First-principles data

r²SCAN+rVV10 run on UInBa₂S₆ [P2₁/c] finished: electron mass (along b) = 1.1 m_e, electron mass (along a) = 1.4 m_e
r2SCAN run on PdP₂O₆ [Pmna] finished: electron mass (along a) = 4.3 m_e, electron mass (along b) = 5.0 m_e, electron mass (along c) = 37 m_e
r²SCAN+rVV10 run on FrRbVSe3 [C2/m] finished: electron mass (at 17° from the normal to the bc plane) = 2.5 m_e, electron mass (at 17° from c) = 6.8 m_e, electron mass (along b) = 12 m_e
r²SCAN+U+rVV10 run on MoCu₂TlCl₈ [P1̄] finished: electron mass (at 23° from the normal to the bc plane) = 9.2 m_e, electron mass (at 5° from [111]) = 13 m_e, electron mass (at 24° from [01−1]) = 20 m_e
r²SCAN+rVV10 run on Pa₂Tl₃LiSe₆ [C2/m] finished: electron mass (at 2° from c) = 1.3 m_e, electron mass (along b) = 2.3 m_e, electron mass (at 2° from the normal to the bc plane) = 3.6 m_e
r²SCAN+U run on CuCoAs2O7 [P1] finished: electron mass (at 8° from the normal to the ab plane) = 4.5 m_e, electron mass (at 9° from the normal to the ac plane) = 10 m_e, electron mass (at 6° from a) = 26 m_e
r²SCAN+U+rVV10 run on VInTlBr₆ [P3̄1c] finished: electron mass (in the ab plane) = 1.8 m_e, electron mass (along c) = 1.3 m_e
r2SCAN run on Zr₄O₅N₂ [P1] finished: electron mass (at 11° from [1−1−1]) = 0.82 m_e, electron mass (at 22° from the normal to the ac plane) = 0.91 m_e, electron mass (at 8° from [101]) = 1.4 m_e
r²SCAN+rVV10 run on C₆H₁₁O₅N [P1] finished: electron mass (at 17° from [1−10]) = 3.5 m_e, electron mass (at 12° from [10−1]) = 6.0 m_e, electron mass (at 16° from [111]) = 17 m_e
r²SCAN+rVV10 run on C6H8N4O4 [Cc] finished: electron mass (at 2° from c) = 4.2 m_e, electron mass (at 2° from the normal to the bc plane) = 16 m_e
r²SCAN+rVV10 run on Ba₂OSe [P4/nmm] finished: electron mass (in the ab plane) = 0.36 m_e, electron mass (along c) = 1.1 m_e
r2SCAN run on Ag3PdF6 [P21/c] finished: electron mass (along b) = 2.8 m_e, electron mass (at 5° from a) = 3.4 m_e, electron mass (at 5° from the normal to the ab plane) = 4.5 m_e
r²SCAN+rVV10 run on AlHgCs₂Br₅ [I4mm] finished: electron mass (in the ab plane) = 1.4 m_e, electron mass (along c) = 0.74 m_e
r2SCAN run on KAgHfF6 [P312] finished: electron mass (in the ab plane) = 0.67 m_e, electron mass (along c) = 0.82 m_e
r2SCAN run on VNaTeO₆ [P3̄1c] finished: electron mass (in the ab plane) = 0.79 m_e
r²SCAN+rVV10 run on C5H10 [P21/c] finished: electron mass (at 10° from a) = 0.94 m_e, electron mass (at 10° from the normal to the ab plane) = 1.3 m_e, electron mass (along b) = 1.8 m_e
r2SCAN run on SnP₄O₁₂ [C2/c] finished: electron mass (along c) = 0.50 m_e, electron mass (along b) = 0.68 m_e, electron mass (normal to the bc plane) = 1.1 m_e
r2SCAN run on beta-lithium sodium sulfate [P31c] finished: electron mass (in the ab plane) = 0.58 m_e, electron mass (along c) = 0.57 m_e
r2SCAN run on NaGaO2 [Pna21] finished: electron mass (along a) = 0.36 m_e, electron mass (along c) = 0.38 m_e, electron mass (along b) = 0.39 m_e
r²SCAN+rVV10 run on C10H12Cl2CuO6 [C2/c] finished: electron mass (along b) = 1.3 m_e, electron mass (along c) = 9.5 m_e
r²SCAN+rVV10 run on Mg5TeSe4 [P3m1] finished: electron mass (in the ab plane) = 0.23 m_e, electron mass (along c) = 0.35 m_e
r2SCAN run on AlAsO₄ (aluminium arsenate) [I4₁md] finished: electron mass (in the ab plane) = 0.37 m_e, electron mass (along c) = 0.33 m_e
r²SCAN+rVV10 run on Cs3RbCd2Br8 [P-3m1] finished: electron mass (in the ab plane) = 0.41 m_e, electron mass (along c) = 0.42 m_e
r²SCAN+U run on CeFrCl₅ [Immm] finished: electron mass (along a) = 17 m_e